First-principles data

Formula, Symmetry, System, Theory, Remark, Result, experiment
monoclinic SnSi3O8, C2, "neutral missing oxygen atom (site 4 of 4), 24-atom cell, from the pure elements", PBEsol, -, defect formation enthalpy ΔH_f 3.6 eV, -
trigonal Ba2SrTi3O9, P3m1, -, MACE-MPA-0 (machine-learned potential), -, Hill-averaged shear modulus G_H 54.05 GPa; polycrystalline Young's modulus (Hill) 139.7 GPa; highest phonon frequency at q = 0 for the cell used in the calculation 782.4 cm⁻¹; alloy formation enthalpy from the R3m parent compounds BaTiO3 and SrTiO3 5.721 meV per atom; Poisson's ratio (Voigt–Reuss–Hill average) 0.292; isotropic aggregate V_P 5.788 km s⁻¹, -
orthorhombic LaYO2I2, Imma, "nanosheet, 1 layer", SevenNet-0+D3(BJ) (machine-learned potential), -, E_form -2.9 eV atom⁻¹, -
hexagonal Na3Bi, P63/mmc, "(0001) surface plane, 14.0 Å film", LDA, doubtful: it includes the strain energy of another functional's geometry, surface energy σ 0.4 J/m², -
Na3LiI4, R-3m, "(10-10) surface, 5.2 Å film", PBE, -, mean nearest-neighbour (NN) spacing 2.963 Å; film thickness t from the outermost nuclear positions 4.139 Å; separation of the closest pair of atoms 2.680 Å, -
rhombohedral Mg2Sn2As3, R3m, "(11-20) surface plane, 8.1 Å film", PBE, -, surface energy σ 0.3 J/m², -
rhombohedral VHfTaSe6, R3, "nanosheet, 1 layer", PBE+D3(BJ), -, computed energy band gap 0.0 eV, -
cubic Ba2ZnMoO6, Fm-3m, "(110) surface plane, 8.7 Å film", PBE, -, mean nearest-neighbour (NN) spacing 2.111 Å; film thickness t from the outermost nuclear positions 8.404 Å; separation of the closest pair of atoms 1.778 Å, -
monoclinic Ga4AlIn3P8, Pm, -, PBE, doubtful: it includes the strain energy of another functional's geometry, alloy formation enthalpy from the Pm parent compounds GaAlP2 and GaInP2 2.551 meV per atom, -
Fe2SbAsS2, P21, -, PBEsol, -, E_form -0.5 eV atom⁻¹, -
GeSiN2O, Cc, "(010) surface, 8.6 Å film", SevenNet-0 (machine-learned potential), -, surface energy σ 1.8 J/m², -
rhombohedral Zr2Ta3, R-3m, "(0001) surface plane, 9.8 Å film", RPBE, -, workfunction 2.9 eV, -
trigonal Ga3PAsSb, P3m1, -, PBEsol, doubtful, elastic tensor component C44 34.11 GPa; Poisson's ratio (Voigt–Reuss–Hill average) 0.263; Vickers hardness H_V from an empirical formula 5.548 GPa; isotropic aggregate V_P 4.731 km s⁻¹; shear sound speed (polycrystalline) 2.683 km s⁻¹; Debye temperature Θ_D from the average sound velocity 309.2 K, -
trigonal W3MoSe6Te2, P3m1, -, HSEsol, -, computed width of the largest electronic gap close to E_F 0.774 eV; computed energy of the lowest unoccupied state relative to the highest occupied state 0.774 eV, -
rhombohedral AuAlTe2, R3m, -, SevenNet-0 (machine-learned potential), -, Hill-averaged shear modulus G_H 8.29 GPa; polycrystalline Young's modulus (Hill) 23.43 GPa; elastic tensor component C11 54.55 GPa; elastic tensor component C12 38.27 GPa; elastic tensor component C13 38.49 GPa; elastic tensor component C33 64.12 GPa, -
triclinic Gd4Lu3ScO12, P-1, -, SevenNet-l3i5 (machine-learned potential), -, cell volume per atom 14 Å^3/atom, -
cubic BN, -, "(110) surface plane, 12.7 Å film", rSCAN, -, EA 3.9 eV, "BN (cubic, F-43m): electron affinity = -0.3 eV"
zabuyelite (Li2CO3), -, -, PBEsol, -, E_form -2.0 eV atom⁻¹, formation enthalpy = -2.1003 eV/atom (298 K)
TaNbN, P4/nmm, "(100) surface, 6.3 Å film", PBE, -, mean nearest-neighbour (NN) spacing 2.116 Å; film thickness t from the outermost nuclear positions 4.884 Å; separation of the closest pair of atoms 2.023 Å, -
Cu, -, "(110) surface plane, 3.8 Å film", PBE+D3(BJ), -, workfunction 4.5 eV, "work function = 4.7 eV (fcc, (110) face)"
rhombohedral Y2ClF, R3m, -, PBE, -, cell volume per atom 24 Å^3/atom, -
monoclinic CoFe, P21/m, "neutral iron on the cobalt site, 32-atom cell, Fe-rich", r2SCAN, -, defect formation enthalpy ΔH_f -0.3 eV, -
rhombohedral CuI, R3m, "zinc substituting for copper (site 4 of 4), 25% Zn", PBE, "doubtful: the moment doesn't fit the electron count, so bands are partly filled on this k-mesh", net spin magnetisation per cell 0.897 μ_B; largest on-site spin moment 0.518 μ_B, -
trigonal AgPd2AuSn2, P-3m1, -, PBEsol, -, DOS within ~0.4 eV of E_F 0.300 states/eV per atom, -
cubic Sr2TiFeO6, Fm-3m, "barium substituting for strontium, 1 in 8", HSE06, -, net spin magnetisation per cell 16 μ_B; largest on-site spin moment 3.555 μ_B, -
Al2PAs, R3m, "(11-20) surface, 17.7 Å film", PBEsol, -, mean nearest-neighbour (NN) spacing 2.381 Å; film thickness t from the outermost nuclear positions 16.45 Å; separation of the closest pair of atoms 2.323 Å, -
ThCr2Si2-type BaRu2As2, I4/mmm, "(101) surface, 11.8 Å film", LDA, doubtful: it includes the strain energy of another functional's geometry, surface energy σ 1.5 J/m², -
tetragonal FeNi2, I4/mmm, "manganese substituting for iron, 1 in 9", r2SCAN, -, DOS within ~0.4 eV of E_F 0.707 states/eV per atom; spin polarisation near the Fermi level -57.63 %; net spin magnetisation per cell 37.6 μ_B; largest on-site spin moment 3.336 μ_B, -
spinel FeCr2O4, -, "neutral missing iron atom, 28-atom cell", PBE, -, net spin magnetisation per cell 10 μ_B; largest on-site spin moment 3.630 μ_B, -
trigonal GeSiCSn, P3m1, -, AM05, -, DOS within ~0.4 eV of E_F 0.087 states/eV per atom, -
hexagonal La2O3, P-3m1, "(0001) surface plane, 12.4 Å film", PBE+D4, -, EA 1.5 eV, La2O3 (P-3m1): electron affinity = 1.9 eV
orthorhombic In2GaP2As, Imm2, "(010) surface plane, 12.3 Å film", GLLB-SC, -, computed energy band gap 1.8 eV, -